Computed values

r2SCAN+rVV10 run on KZr2Se3S [Cmcm] finished: B_0 = 32 GPa
DFT-r2SCAN run on Cd2 Li4 P2 Se1 [P-3m1] finished: B_0 = 47 GPa
r2SCAN+rVV10 run on Ga2 W1 Zn1 [I4/mmm] finished: B_0 = 172 GPa
DFT-r2SCAN run on Mg4Ru3Pt9 [Pm-3m] finished: B_0 = 200 GPa
DFT-r2SCAN run on Al1 Au1 [P21/c] finished: B_0 = 100 GPa
DFT-r2SCAN run on B4 Ga2 Mo2 Nb1 [Immm] finished: B_0 = 246 GPa
DFT-PBEsol run on Na2TiAs2 [Ibam] finished: B_0 = 29 GPa
r2SCAN+rVV10 run on In2TeSe [P-6m2] finished: B_0 = 25 GPa
r2SCAN+rVV10 run on Cd4 S15 Zn12 [I-43m] finished: B_0 = 73 GPa
DFT-r2SCAN run on Bi1 K1 Mg1 [Pnma] finished: B_0 = 27 GPa
DFT-r2SCAN run on NiWN2 [P63/mmc] finished: B_0 = 300 GPa
DFT-r2SCAN run on Ca2 H2 O2 Pt1 S2 [C2/m] finished: B_0 = 46 GPa
DFT-r2SCAN run on Gd1 N3 Zr2 [P-3m1] finished: B_0 = 226 GPa
DFT-r2SCAN run on τ-MnAl [P4/mmm] finished: B_0 = 97 GPa
DFT-r2SCAN run on Cs1 Nb3 O6 [P-62m] finished: B_0 = 81 GPa
DFT-r2SCAN run on Ga1 In1 O5 Zn2 [P63/mmc] finished: B_0 = 173 GPa
r2SCAN+rVV10 run on Co2Sb3As3 [R-3] finished: B_0 = 110 GPa
DFT-r2SCAN run on Fe5 Hf3 Mn3 Ta1 [P3m1] finished: B_0 = 140 GPa
DFT-r2SCAN run on As2 Ce1 O8 Sr1 [I-4m2] finished: B_0 = 114 GPa
DFT-r2SCAN run on Eu3 Ga1 O1 [I4/mcm] finished: B_0 = 52 GPa
DFT-r2SCAN run on As2 Ge2 Ir6 Si2 Sr2 Tl1 [I4/mmm] finished: B_0 = 82 GPa
DFT-r2SCAN run on Ir3 Ni1 Zn4 [Im-3m] finished: B_0 = 215 GPa
r2SCAN+U run on Cu3 Ni2 O6 Ta1 [C2/m] finished: B_0 = 148 GPa
DFT-r2SCAN run on As2 Cu3 Mn1 [P4mm] finished: B_0 = 105 GPa
DFT-r2SCAN run on Ba1 Bi12 Ir4 [Im-3] finished: B_0 = 82 GPa
DFT-r2SCAN run on CsCl-type LaCd finished: B_0 = 47 GPa
r2SCAN+rVV10 run on Cl1 F2 Gd2 O3 Y1 [P-3m1] finished: B_0 = 69 GPa
DFT-r2SCAN run on Be4HgPo4Te [I-4] finished: B_0 = 48 GPa
r2SCAN+U run on Cr1 Fe3 Li4 O8 [C222] finished: B_0 = 143 GPa
r2SCAN+rVV10 run on Ba3 Ge1 O1 [Pbcm] finished: B_0 = 43 GPa
r2SCAN+rVV10 run on Rb5Ce2GdS8 [C2/m] finished: B_0 = 38 GPa
DFT-r2SCAN run on Cu2MgHfO4 [Pnnm] finished: B_0 = 137 GPa